Simulation summary

According to AMSET without the carriers' screening of phonons (r²SCAN's bands fitted to HSE06's, with spin-orbit coupling), Mo₂SBr₂ (Cmcm, #63) has a mobility of electrons at 600 K by AMSET of 15 cm²/(V s), a peak power factor with electrons at 600 K by AMSET of 7.4 μW/(cm K²), a Seebeck coefficient with 10¹⁹ electrons per cm³ at 600 K by AMSET of -451 μV/K, a peak figure of merit with electrons at 600 K for an assumed lattice of 0.40, a mobility of electrons at 600 K by AMSET along the second-best axis of 19 cm²/(V s) and a rate at which polar phonons scatter electrons in the pure crystal at 600 K of 68.6 per ps.
At the AMSET without the carriers' screening of phonons (r²SCAN's bands fitted to HSE06's, with spin-orbit coupling) level, InMgAgSe₃ (Cm, #8) shows a mobility of electrons at 600 K by AMSET of 120 cm²/(V s), a peak power factor with electrons at 600 K by AMSET of 4.3 μW/(cm K²), a Seebeck coefficient with 10¹⁹ electrons per cm³ at 600 K by AMSET of -169 μV/K, a peak figure of merit with electrons at 600 K for an assumed lattice of 0.21, a mobility of electrons at 600 K by AMSET along the second-best axis of 117 cm²/(V s) and a rate at which polar phonons scatter electrons in the pure crystal at 600 K of 81.4 per ps.
According to AMSET without the carriers' screening of phonons (r²SCAN's bands fitted to HSE06's, with spin-orbit coupling), CdSiAsP (I2₁2₁2₁, #24) has a mobility of electrons at 600 K by AMSET of 126 cm²/(V s), a peak power factor with electrons at 600 K by AMSET of 27.4 μW/(cm K²), a Seebeck coefficient with 10¹⁹ electrons per cm³ at 600 K by AMSET of -309 μV/K, a peak figure of merit with electrons at 600 K for an assumed lattice of 0.81, a mobility of electrons at 600 K by AMSET along the second-best axis of 136 cm²/(V s) and a rate at which polar phonons scatter electrons in the pure crystal at 600 K of 37.3 per ps.
According to AMSET without the carriers' screening of phonons (r²SCAN's bands fitted to HSE06's, with spin-orbit coupling), Li₃N (P6₃/mmc, #194) has a mobility of electrons at 600 K by AMSET of 41 cm²/(V s), a peak power factor with electrons at 600 K by AMSET of 5.4 μW/(cm K²), a Seebeck coefficient with 10¹⁹ electrons per cm³ at 600 K by AMSET of -268 μV/K, a peak figure of merit with electrons at 600 K for an assumed lattice of 0.26, a mobility of electrons at 600 K by AMSET along the second-best axis of 35 cm²/(V s) and a rate at which polar phonons scatter electrons in the pure crystal at 600 K of 120.4 per ps.
According to AMSET without the carriers' screening of phonons (r²SCAN's bands fitted to HSE06's, with spin-orbit coupling), Mg3HgTe4 (P-43m) has a mobility of electrons at 600 K by AMSET of 68 cm²/(V s), a peak power factor with electrons at 600 K by AMSET of 5.6 μW/(cm K²), a Seebeck coefficient with 10¹⁹ electrons per cm³ at 600 K by AMSET of -222 μV/K, a peak figure of merit with electrons at 600 K for an assumed lattice of 0.26, a mobility of electrons at 600 K by AMSET along the second-best axis of 68 cm²/(V s) and a rate at which polar phonons scatter electrons in the pure crystal at 600 K of 132.7 per ps.
According to AMSET without the carriers' screening of phonons (r²SCAN's bands fitted to HSE06's, with spin-orbit coupling), lapieite (NiCuSbS₃) has a mobility of electrons at 600 K by AMSET of 7 cm²/(V s), a peak power factor with electrons at 600 K by AMSET of 25.9 μW/(cm K²), a Seebeck coefficient with 10¹⁹ electrons per cm³ at 600 K by AMSET of -566 μV/K, a peak figure of merit with electrons at 600 K for an assumed lattice of 1.06, a mobility of electrons at 600 K by AMSET along the second-best axis of 6 cm²/(V s) and a rate at which polar phonons scatter electrons in the pure crystal at 600 K of 124.4 per ps.
At the AMSET without the carriers' screening of phonons (r²SCAN's bands fitted to HSE06's, with spin-orbit coupling) level, MgSiAsP (Cc) (temperature: 600, bands: hse06, carriers: electrons, doping: 19) shows a mobility of electrons at 600 K by AMSET of 110 cm²/(V s), a mobility of electrons at 600 K by AMSET along the second-best axis of 108 cm²/(V s), a share of polar phonons in the pure crystal's scattering of electrons at 600 K of 94 %, a rate at which polar phonons scatter electrons in the pure crystal at 600 K of 41.4 per ps, a mobility with 10¹⁹ electrons per cm³ at 600 K by AMSET of 73 cm²/(V s) and a conductivity with 10¹⁹ electrons per cm³ at 600 K by AMSET of 117 S/cm.
According to AMSET without the carriers' screening of phonons (r²SCAN's bands fitted to HSE06's, with spin-orbit coupling), γ-In2Se3 (P61) has a mobility of electrons at 600 K by AMSET of 88 cm²/(V s), a peak power factor with electrons at 600 K by AMSET of 4.1 μW/(cm K²), a Seebeck coefficient with 10¹⁹ electrons per cm³ at 600 K by AMSET of -175 μV/K, a peak figure of merit with electrons at 600 K for an assumed lattice of 0.19, a mobility of electrons at 600 K by AMSET along the second-best axis of 93 cm²/(V s) and a rate at which polar phonons scatter electrons in the pure crystal at 600 K of 113.0 per ps.
At the AMSET without the carriers' screening of phonons (r²SCAN's bands fitted to HSE06's, with spin-orbit coupling) level, Al₂SiTe (I-42d, #122) shows a mobility of electrons at 600 K by AMSET of 77 cm²/(V s), a peak power factor with electrons at 600 K by AMSET of 28.6 μW/(cm K²), a Seebeck coefficient with 10¹⁹ electrons per cm³ at 600 K by AMSET of -382 μV/K, a peak figure of merit with electrons at 600 K for an assumed lattice of 0.98, a mobility of electrons at 600 K by AMSET along the second-best axis of 89 cm²/(V s) and a rate at which polar phonons scatter electrons in the pure crystal at 600 K of 45.4 per ps.
At the AMSET without the carriers' screening of phonons (r²SCAN's bands fitted to HSE06's, with spin-orbit coupling) level, Cu4HfSe4 (P-43m) (temperature: 600, bands: hse06, carriers: electrons, doping: 19) shows a mobility of electrons at 600 K by AMSET of 21 cm²/(V s), a mobility of electrons at 600 K by AMSET along the second-best axis of 21 cm²/(V s), a share of polar phonons in the pure crystal's scattering of electrons at 600 K of 93 %, a rate at which polar phonons scatter electrons in the pure crystal at 600 K of 65.5 per ps, a mobility with 10¹⁹ electrons per cm³ at 600 K by AMSET of 15 cm²/(V s) and a conductivity with 10¹⁹ electrons per cm³ at 600 K by AMSET of 25 S/cm.
At the AMSET without the carriers' screening of phonons (r²SCAN's bands fitted to HSE06's, with spin-orbit coupling) level, chalcopyrite ZnGeP₂ shows a mobility of electrons at 600 K by AMSET of 167 cm²/(V s), a peak power factor with electrons at 600 K by AMSET of 74.8 μW/(cm K²), a Seebeck coefficient with 10¹⁹ electrons per cm³ at 600 K by AMSET of -404 μV/K, a peak figure of merit with electrons at 600 K for an assumed lattice of 1.57, a mobility of electrons at 600 K by AMSET along the second-best axis of 137 cm²/(V s) and a rate at which polar phonons scatter electrons in the pure crystal at 600 K of 23.2 per ps.
At the AMSET without the carriers' screening of phonons (r²SCAN's bands fitted to HSE06's, with spin-orbit coupling) level, AuK₂P (Cmcm, #63) shows a mobility of electrons at 600 K by AMSET of 19 cm²/(V s), a peak power factor with electrons at 600 K by AMSET of 4.1 μW/(cm K²), a Seebeck coefficient with 10¹⁹ electrons per cm³ at 600 K by AMSET of -290 μV/K, a peak figure of merit with electrons at 600 K for an assumed lattice of 0.20, a mobility of electrons at 600 K by AMSET along the second-best axis of 8 cm²/(V s) and a rate at which polar phonons scatter electrons in the pure crystal at 600 K of 257.0 per ps.